Calculated properties

SiGe [P3m1], (11-20) facet, hydrogen-terminated film, 7.8 Å thick by PBE -> electron affinity 3.36 eV
Cs<sub>2</sub>HgO<sub>2</sub> [I4/mmm], (110) facet, 12.8 Å thick by LDA (remark: doubtful: it includes the strain energy of another functional's geometry) -> surface energy 0.22 J/m2